First-principles data

CrPt6Sb [P4/mmm] by HISS -> electronic density of states near the Fermi level (within about 0.4 eV) 0.249 states/eV per atom, spin polarization near the Fermi level -32.30 %, highest spin magnetic moment among all atomic sites 3.521 μB
Nb6WPt [I4/mmm], neutral Nb-on-Pt antisite, 32-atom cell by HSE06 -> electronic density of states near the Fermi level (within about 0.4 eV) 0.653 states/eV per atom
LaIrPdGa2 [P4/nmm], neutral Pd monovacancy (VPd), 30-atom supercell by optB88-vdW -> electronic density of states near the Fermi level (within about 0.4 eV) 0.670 states/eV per atom
Sn3Te [P4/mmm], Sb substituting for Sn (next to 4 Sn and 2 Te), 1 in 24 by r2SCAN+SOC -> electronic density of states near the Fermi level (within about 0.4 eV) 0.421 states/eV per atom
PtTa2S6 [C2/m], As atom occupying a S lattice site (AsS) (site 1 of 3), 1-in-18 replacement by optB88-vdW -> electronic density of states near the Fermi level (within about 0.4 eV) 0.166 states/eV per atom
SrYAl4 [F-43m] by r2SCAN -> electronic density of states near the Fermi level (within about 0.4 eV) 0.487 states/eV per atom
Ru3AuAl4 [Pmmm], Pd substituting for Ru (14-fold site), 1 in 12 by SCAN+rVV10 -> electronic density of states near the Fermi level (within about 0.4 eV) 0.198 states/eV per atom
Ta2V3Co [R-3m], neutral N interstitial (N_{i}), 24-atom supercell by HISS -> electronic density of states near the Fermi level (within about 0.4 eV) 0.551 states/eV per atom
Mg5InY8Ga2 [P4/mmm], pair in the middle configuration by LDA -> electronic density of states near the Fermi level (within about 0.4 eV) 0.828 states/eV per atom
TiMo5Al2 [P-4m2], Cd atom occupying an Al lattice site (CdAl), 1-in-8 replacement by r2SCAN -> electronic density of states near the Fermi level (within about 0.4 eV) 0.651 states/eV per atom
Ba2Mg6Ga3 [P31m] by TM -> electronic density of states near the Fermi level (within about 0.4 eV) 0.684 states/eV per atom
KNa2 [P63/mmc] by PBEsol -> electronic density of states near the Fermi level (within about 0.4 eV) 0.572 states/eV per atom
Mn2Ge [P6_3/mmc], As atom occupying a Ge lattice site (AsGe), 16.7% As substitution by PBEsol -> electronic density of states near the Fermi level (within about 0.4 eV) 0.967 states/eV per atom, spin polarization near the Fermi level -12.52 %, M_tot per cell 22.78 μB, highest spin magnetic moment among all atomic sites 2.088 μB
AgCuGa4 [P4/mmm], Mg substituting for Ag, 1 in 4 by PBEsol -> electronic density of states near the Fermi level (within about 0.4 eV) 0.309 states/eV per atom
Ta3Nb4N7 [I4/mmm] by rev-vdW-DF2 -> electronic density of states near the Fermi level (within about 0.4 eV) 0.442 states/eV per atom
Zr4CoCu3 [Pmm2], neutral Zr monovacancy (VZr) (next to 7 Cu), 32-atom supercell by LDA -> electronic density of states near the Fermi level (within about 0.4 eV) 0.993 states/eV per atom
Pt [Fm-3m] by r2SCAN -> electronic density of states near the Fermi level (within about 0.4 eV) 1.474 states/eV per atom
TlAuSe [C2/m], As atom occupying a Se lattice site (AsSe), 1-in-12 replacement by r2SCAN+rVV10+SOC (remark: doubtful: the average over energy may be far from the value at the Fermi level itself, and can even change the other way) -> electronic density of states near the Fermi level (within about 0.4 eV) 0.158 states/eV per atom
Ti5Si3N [P63/mcm], neutral N-on-Si antisite, 36-atom cell by TM -> electronic density of states near the Fermi level (within about 0.4 eV) 0.527 states/eV per atom
Mn5Si3-type Y5Si3, Ir atom occupying a Si lattice site (IrSi), 1-in-12 replacement by r2SCAN -> electronic density of states near the Fermi level (within about 0.4 eV) 0.604 states/eV per atom
CoNiCu2 [P-6m2], Zn atom occupying a Co lattice site (ZnCo), 25% Zn substitution by AM05 -> electronic density of states near the Fermi level (within about 0.4 eV) 0.987 states/eV per atom, spin polarization near the Fermi level -34.08 %, M_tot per cell 5.213 μB, highest spin magnetic moment among all atomic sites 1.643 μB
Y4SbBi3 [P2/c], neutral Sb monovacancy (VSb), 32-atom supercell by r2SCAN (remark: doubtful: the average over energy may be far from the value at the Fermi level itself, and can even change the other way) -> electronic density of states near the Fermi level (within about 0.4 eV) 0.207 states/eV per atom
Sc2Ni5Cu5 [Pmmm], Ti atom occupying a Sc lattice site (TiSc) (next to 10 Cu and 8 Ni), 1-in-4 replacement by PBEsol -> electronic density of states near the Fermi level (within about 0.4 eV) 0.825 states/eV per atom
CuGa4AlO8 [F-43m], neutral H interstitial (H_{i}), 28-atom supercell by r2SCAN (remark: doubtful: a missing or small moment may come from starting with too little spin, or none) -> electronic density of states near the Fermi level (within about 0.4 eV) 0.250 states/eV per atom
Zr6NO [P-31c], F atom occupying an O lattice site (FO), 1-in-4 replacement by r2SCAN -> electronic density of states near the Fermi level (within about 0.4 eV) 0.622 states/eV per atom
MgHfBi [Fmmm] by r2SCAN -> electronic density of states near the Fermi level (within about 0.4 eV) 0.432 states/eV per atom
MnCo3Ga2 [P4/mmm] by PBEsol -> electronic density of states near the Fermi level (within about 0.4 eV) 0.675 states/eV per atom, spin polarization near the Fermi level 43.86 %, highest spin magnetic moment among all atomic sites 2.725 μB, magnetocrystalline anisotropy energy E_MCA (positive favors an easy axis) 0.021 meV/atom, magneto-crystalline anisotropy energy (MAE) per volume (positive values favour an easy axis) 0.296 MJ/m³, orbital part of the moment on the most strongly magnetic element 0.012 μB
La2MnZnN [P4/mmm], neutral Zn-on-La antisite, 30-atom cell by r2SCAN+rVV10 -> electronic density of states near the Fermi level (within about 0.4 eV) 0.596 states/eV per atom, M_tot per cell 0.001 μB, highest spin magnetic moment among all atomic sites 3.178 μB
Ti2Ta2Co [I4/mmm] by BEEF-vdW (remark: doubtful: the average over energy may be far from the value at the Fermi level itself, and can even change the other way) -> electronic density of states near the Fermi level (within about 0.4 eV) 1.131 states/eV per atom
Mn6Co6WGe5 [Cm], close dopant pair by r2SCAN -> electronic density of states near the Fermi level (within about 0.4 eV) 0.687 states/eV per atom, spin polarization near the Fermi level -22.33 %, M_tot per cell 41.94 μB, highest spin magnetic moment among all atomic sites 3.282 μB
MgFeRh4Al2 [P4/mmm] by r2SCAN -> electronic density of states near the Fermi level (within about 0.4 eV) 0.207 states/eV per atom, spin polarization near the Fermi level 5.14 %, highest spin magnetic moment among all atomic sites 3.428 μB
MnFe3Si4 [R3] by v2-sregTM -> electronic density of states near the Fermi level (within about 0.4 eV) 0.654 states/eV per atom, spin polarization near the Fermi level -25.79 %, highest spin magnetic moment among all atomic sites 0.785 μB